rev-vdW-DF2 predicts that AlH3(N(CH3)3) adsorbed on Al/Rh-terminated RhAl(110) precovered with 11.9 F per nm² (1.01 nm² cell) (remark: the surface itself rearranges; the layer rearranges into a lower form than its reference; an adsorbed state may be short-lived; it may split as it lands; the layer has a lower arrangement that the search missed; may include a further rebuilding of the surface) has a smallest bond length between Al of the adsorbate and Rh of the surface of 2.53 Å, a shortest aluminum-aluminum bond from adsorbate to surface of 2.70 Å, a smallest bond length between H of the adsorbate and Al of the surface of 1.69 Å, a smallest bond length between H of the adsorbate and Rh of the surface of 1.66 Å, an Al-N bond length of the adsorbed species of 1.99 Å and a C-N bond length of the adsorbed species of 1.50 Å.